Computed values

1. anatase TiO2 (I41/amd), Fe on Ti's site, charge +1, spin 3/2, about D2d symmetry, nucleus: O with 3 Ti at 1.93 to 1.97 Å, 4.24 Å from the atom with the most spin, mean of 8 alike: DFT-HSE06 (remark: a lower, rearranged state exists) principal ¹⁷O hyperfine value (smallest in size) 0.09 MHz, principal ¹⁷O hyperfine value (middle in size) 0.11 MHz, principal ¹⁷O hyperfine value (largest in size) -0.55 MHz, core-polarization part of the isotropic ¹⁷O hyperfine coupling 0.06 MHz
2. hydrogenated amorphous SiCN with 21 atomic percent hydrogen (simulated as Si<sub>46</sub>N<sub>32</sub>C<sub>26</sub>H<sub>28</sub>), reaction Si-N + HF → Si-F + H-N of one molecule with one Si-N bond, for one 1.79 Å Si–N linkage singled out for a low-lying reaction product, its attacked Si joined to 1 H and 3 N and its outgoing N bridging 3 Si at 89° and 120° to the linkage: r²SCAN+rVV10 (remark: this method missed its lab check on reaction energies; the glass is a bond-switching model; this glass's gap and easiest reactions may be those of defects) reaction energy (from the free gas and the empty glass, negative if favourable) -2.20 eV
3. amorphous HfO<sub>2</sub> with an initial OH coverage of 6.7 nm⁻², after substitution of 3.3 OH/nm² by Cl, in-plane supercell area: 1.20 nm2: r²SCAN+rVV10 (remark: a rebuilt layer, which a real surface needn't reach; one patch of a glass that a learned potential made) highest occupied level of the slab (relative to vacuum) -7.10 eV, lowest unoccupied level of the slab (relative to vacuum) -2.88 eV
4. adsorbed WCl<sub>3</sub> on Si-terminated tetragonal WSi<sub>2</sub>(112): detailed balance with unit sticking on optB88-vdW//rev-vdW-DF2 (remark: the same calculation in rev-vdW-DF2 missed its lab check on binding energies) log10 of the desorption rate constant in s⁻¹ (200 °C) -35.7, log10 of the desorption rate constant in s⁻¹ (300 °C) -26.3, log10 of the desorption rate constant in s⁻¹ (400 °C) -19.8
5. gallium nitride (GaN), B<sub>Ga</sub>-N<sub>i</sub> complex, charge +1, spin 1, about Cs symmetry, nucleus: B with 4 N at 1.60 to 1.65 Å, part of the defect, 1.61 Å from the atom with the most spin: r²SCAN on HSE06 geometries (remark: in a test radical the isotropic part was over 25% off the all-electron value) isotropic ¹¹B hyperfine coupling a 18.0 MHz, axial ¹¹B hyperfine coupling b (A∥ = a + 2b) 5.02 MHz
6. shorted FeCAP made of (111)-oriented Pca21 Hf<sub>0.5</sub>Zr<sub>0.5</sub>O<sub>2</sub> and Ru(0001) electrodes, 6 cation planes thick, ordered alloy, hcp Ru strained to fit the film, abrupt single-domain model, polarization counted from cubic fluorite, with 1/2 O removed and 1/2 F added for each outermost cation at its top interface, polarized toward the top interface: PBEsol with a finer k-mesh on r²SCAN+rVV10 geometries (remark: the same calculation in HSE06 missed its lab check) electron barrier (interface that the polarization points away from) 1.52 eV, electron barrier (interface that the polarization points toward) 1.60 eV, hole barrier (interface that the polarization points away from) 2.47 eV, hole barrier (interface that the polarization points toward) 2.39 eV
7. β-Si<sub>3</sub>N<sub>4</sub>(0001) (OH: 6.0 nm⁻², NH: 6.0 nm⁻²), etch step (*N)2SiF2 + H2O(g) → (*N)SiF2(OH) + *NH (H2O breaking the Si-N back bond; once the site has reacted with 1 HF; the site also has a dative bond to *NH2), lateral cell size: 1.50 nm²: HSE06-D3(BJ)//r²SCAN+rVV10 (remark: not checked against measurements; other bonds change too; the surface is metastable, as it has a lower form) reaction energy (from the separated reactants to the product, at the best site found) -1.32 eV
8. InGaZnO<sub>4</sub> (amorphous), O atom (of a hydroxyl; neighbours Zn at 1.96 Å (which has 5 O), Zn at 2.10 Å (4 O), In at 2.25 Å (5 O); H at 0.978 Å; 0.98 Å from the defect) at interstitial H (charge -1; as a hydroxyl; nearest metals Zn at 2.4 Å, In at 2.6 Å, In at 2.6 Å, Zn at 2.8 Å and In at 3.2 Å): HSE06 on r²SCAN geometries (remark: such values missed their lab check; a learned potential made the glass; it may ionize in a larger cell; metals trap two of the electrons, and in HSE06 such forms are almost never as stable as charge +1; includes a lasting rearrangement of the glass) quadrupole coupling C_Q of ¹⁷O -5.46 MHz, field-gradient asymmetry η 0.33
9. Hf<sub>0.5</sub>Zr<sub>0.5</sub>O<sub>2</sub> in the tetragonal P42/nmc structure with Sr replacing 6.25% of the cations, charge-balanced by vacancies on 3.12% of the O sites, film constrained in plane to the (111) net of the polar phase, biaxially strained by -2%, own lowest-energy orientation, alloy modeled by one Hf<sub>15</sub>Zr<sub>15</sub>Sr<sub>2</sub>O<sub>62</sub> SQS: DFT-r2SCAN (remark: not checked against measurements; the tetragonal cell is distorted, and is tetragonal only on average) shortest edge of the pseudocubic cell 5.111 Å, middle edge of the pseudocubic cell 5.113 Å, longest edge of the pseudocubic cell 5.202 Å
10. Ru(0001) with 1.0×10¹⁴ F/cm² on its terrace, etch step *RuF + *F → RuF2(g) (the Ru is an adatom, and takes F from the terrace), in-plane supercell area: 1.01 nm2: r²SCAN+rVV10 (remark: not checked against measurements; the open-shell product is less sure) reaction energy (to the separated products) 4.26 eV, desorption energy of the gaseous product 3.90 eV
11. Y adatom on suspended graphene with a V<sub>4</sub> vacancy (a C atom plus its three nearest neighbours): rev-vdW-DF2 on r²SCAN+rVV10 geometries (remark: not checked against measurements; leaving the opening costs more) barrier to pass through the sheet from its deepest site 0.76 eV
12. α-quartz silica, C<sub>O</sub>-C<sub>O</sub> complex, charge -1, spin 1/2, about C1 symmetry, nucleus: C with 1 C at 1.48 Å and 2 Si at 1.80 to 1.82 Å, part of the defect, 1.48 Å from the atom with the most spin: DFT-HSE06 principal ¹³C hyperfine value (smallest in size) -7.18 MHz, principal ¹³C hyperfine value (middle in size) -8.39 MHz, principal ¹³C hyperfine value (largest in size) 91.2 MHz, core-polarization part of the isotropic ¹³C hyperfine coupling -37.4 MHz
13. adsorbed aluminum cluster of 6 atoms on graphene, most favorable stacked or standing-up configuration: r²SCAN+rVV10 (remark: the program warned about an electronic state) shortest Al-Al distance within the cluster 2.54 Å, shortest distance to a surface C atom 3.44 Å, net Bader charge on the cluster 0.06 e, net Hirshfeld spin moment on the cluster 2.0 μB, adhesion energy against the free cluster frozen in this shape (positive if bound) 0.48 eV
14. polar orthorhombic (Pca21) ZrO2 with Ba on 3.12% of the cation sites and compensating vacancies on 1.56% of the O sites, (001) film at +1% biaxial strain, one quasi-random Zr31BaO63 cell: DFT-PBEsol (remark: not checked against measurements) lattice constant a 5.329 Å, lattice constant b 5.103 Å, lattice constant c 5.066 Å
15. amorphous InGaZnO_x (In/Ga/Zn molar ratio 4/1/1), In atom (bonded to 5 O; to 6 O without the defect; 2.67 Å from the defect) at an O vacancy (charge +2; the missing O was bonded to 3 In and 1 Ga; nearest metals In at 2.2 Å, Ga at 2.2 Å, In at 2.4 Å, In at 2.7 Å and Zn at 3.0 Å): HSE06 on r²SCAN geometries (remark: such values missed their lab check, which had only other elements; a learned potential made the glass; includes a lasting rearrangement of the glass) quadrupole coupling C_Q of ¹¹⁵In -228 MHz
16. the gas-phase dissociation TaMeCl4 → TaMeCl3 + Cl: ωB97M-V//ωB97X-D3(BJ) (remark: not checked against measurements) bond dissociation energy at 0 K 3.76 eV
17. gas-phase dissociation ZnEt(SMe)⁺ → Zn(SMe)⁺ + C2H5: ωB97M-V//ωB97X-D3(BJ) (remark: not checked against measurements) dissociation energy at 0 K 2.14 eV
18. single ruthenium adatom on Cu(111) whose surface layer is a quarter Bi: DFT-PBEsol (remark: not checked against measurements; the adatom is metastable, as it's lower once it enters or rearranges the surface; functionals disagree on its spin; the added element's arrangement is assumed) hopping diffusion barrier in the easiest direction 0.641 eV, barrier for exchange with a surface atom 1.018 eV
19. missing O atom near the interface of amorphous HfO<sub>2</sub> with amorphous InGaZn<sub>4</sub>O<sub>7</sub>, 1.8 Å into the amorphous HfO2 from interface 1, total charge +2, reaction: H in the O vacancy + H on a nearby anion → the vacancy + H2: DFT-r2SCAN (remark: one path at one site in one model; may include a change elsewhere in the stack; not checked against measurements) reverse barrier 0.82 eV
20. magnesium oxide (MgO), Pd<sub>i</sub> center: DFT-HSE06 (remark: a lower state may be missing; this method missed its lab check) lowest stable charge 0.00 e
21. Mo on Ta's site in amorphous Ta50C25N25, mean over sites: PBEsol on r²SCAN geometries (remark: not checked against measurements; a learned potential made the glass; sites were chosen for an easy hop of the host's atom) binding energy to a neighbouring Ta vacancy (positive if they attract) -0.19 eV
22. fcc calcium (Fm-3m, no. 225), monocrystalline with (001) top facet, current flow along [110], zero surface specularity: r²SCAN + a Boltzmann size-effect model (remark: not checked against measurements) square-wire resistivity at 295 K (5 nm wide) 30.6 μΩ cm, square-wire resistivity at 295 K (10 nm wide) 18.4 μΩ cm, square-wire resistivity at 295 K (20 nm wide) 12.1 μΩ cm
23. dissociative (e,2e) ionization of gas-phase Mg(NH<sub>2</sub>)<sub>2</sub> to NH<sub>2</sub>⁺ and neutral Mg(NH<sub>2</sub>): r²SCAN-D4//ωB97X-D3(BJ) (remark: not checked against measurements) thermochemical threshold energy at 0 K 14.43 eV
24. amorphous-SiO<sub>2</sub>/β-Ga<sub>2</sub>O<sub>3</sub>(001) stack, Ga atom (bonded to 4 O at 1.80 to 1.92 Å; 1.0 Å into the β-Ga2O3 from the interface) in a stack: DFT-HSE06 (remark: one small model of the interface) intrinsic-atomic-orbital (IAO) charge of Ga (ground state) 1.17 e